Simulation summary

DFT (r2SCAN) run on an O vacancy with added F near the interface of amorphous HfO2 on amorphous InGaZn4O7, 0.9 Å into the amorphous InGaZn4O7 from interface 2 (remark: one site in one model; shallow levels aren't counted) finished: equilibrium charge state over the entire bandgap of amorphous InGaZn₄O₇ = 1 e
r²SCAN-D4//ωB97X-D3(BJ) run on gas-phase ion-pair formation e⁻ + GeMe2(OH)2 → GeMe(OH)2⁺ + CH3⁻ + e⁻ (remark: not checked against measurements) finished: 0 K thermochemical threshold energy = 10.28 eV
binary-encounter-Bethe (BEB) theory on Hartree-Fock orbitals with an ωB97M-V threshold run on gaseous GaH3(OH2), name: aquatrihydridogallium (remark: not checked against measurements) finished: k_ion (Maxwellian electrons, k_BT = 2 eV) = 2.3e-16 m³/s, k_ion (Maxwellian electrons, k_BT = 3 eV) = 1.8e-15 m³/s, k_ion (Maxwellian electrons, k_BT = 5 eV) = 1.1e-14 m³/s, k_ion (Maxwellian electrons, k_BT = 10 eV) = 5e-14 m³/s
HSE06 ΔSCF on r²SCAN+rVV10 geometries run on fluorinated bixbyite In2O3(111), with 3.4 bridging F per nm², surface O atom (bonded to 4 In; 1.8 Å below the surface's top heavy atom; one of 9 alike) (remark: its lab check passed, but had no case like this) finished: E_B(O 1s) (E_vac = 0, calibrated to one experimental line) = 535.55 eV, O 1s chemical shift referenced to the substrate's own O 1s line = 0.19 eV
RPBE at r²SCAN's lattice run on anatase TiO₂, H in an interstitial position complexed with a F-on-O substitution, charge +2, C1 but nearly Cs symmetry, local vibrational mode: the 2nd highest of 2, a bend or wag of H across its bond to O (remark: the defect's name may not fit its relaxed structure) finished: harm. freq. = 917 cm-1
B2GP-PLYP-D3(BJ)//ωB97X-D3(BJ) run on gaseous PtCl3⁺, singlet, cation of: platinum trichloride finished: ΔE_elec(triplet − singlet) = 0.24 eV
optB88-vdW//rev-vdW-DF2 run on reaction Ru(PhEt)(chd)* → Ru(cyclo[CH2CHCHCHCHCH])(PhEt)* + H* on Ru(0001) precovered with 0.6 PhEt per nm², 1.59 nm² cell, PhEt: ethylbenzene, chd: 1,3-cyclohexadiene (remark: the same calculation in rev-vdW-DF2 missed its lab check on clean surfaces' barriers; any barrier to entering the layer is left out) finished: apparent activation energy relative to the gas-phase reactant = -0.72 eV
transition-state theory on r²SCAN+rVV10 run on β-Si₃N₄(0001) surface with 6.0 NH₂/nm² and 6.0 NH/nm², reaction Ru(chd)(CO)3 → Ru(chd)(CO)2* + CO (neutral ligand's displacement; chd = 1,3-cyclohexadiene), slab model with a 1.50 nm² lateral cell (remark: not checked against measurements; a lower path may exist) finished: lg(k/s⁻¹), adsorbed state → TS, at 100 °C = -7.4, lg(k/s⁻¹), adsorbed state → TS, at 200 °C = -3.0, lg(k/s⁻¹), adsorbed state → TS, at 300 °C = -0.1, lg(k/s⁻¹), adsorbed state → TS, at 400 °C = 1.9